* MnTeO4 [Cmmm]: HSE sizes of the largest moments within atomic spheres (Mn) 4.13 μB
* CsCaPdF6 [Imma]: HSE sizes of the largest moments within atomic spheres (Pd) 0.61 μB
* ordered AmZr0.5Ti0.5O3 [I4/m]: HSE sizes of the largest moments within atomic spheres (Am) 6.24 μB, sizes of the largest moments within atomic spheres (Ti) 0.14 μB
* Ba8Cu8O19 [P1]: HSE sizes of the largest moments within atomic spheres (Cu) 0.61 μB, sizes of the largest moments within atomic spheres (O) 0.16 μB